DFT results

Formula & Space group & System & Method & Calculated band gap [eV] & measured \\
\hline
ZrSnS4 (110) surface & #74 & 7.7-Å-thick slab & GGA-PBEsol & 0.9 & - \\
wurtzite AlN & P63mc & - & HSE06+D3(BJ) & 5.4 & band gap = 6.2 eV (wurtzite, 300 K, direct) \\
In2AlSbAs2 & P3m1 & - & RPBE & 0.0 & - \\
LiNi2Sn (110) surface & #225 & 6.4-Å-thick slab & r²SCAN & 0.0 & - \\
CoPt & - & (001) film, about 9 Å thick ({311} on the underlying cubic axes) & GGA-PBEsol & 0.0 & - \\
LaSe & - & (110)-oriented film, ca. 8 Å thick, outermost lanthanum exchanged for lead & r2SCAN+SOC & 0.0 & - \\
LiAg3Pd2H4 & Amm2 & (010) surface, 9.2 Å film & r²SCAN & 0.0 & - \\
Sn4S3O5 & #1 & - & HSE & 0.8 & - \\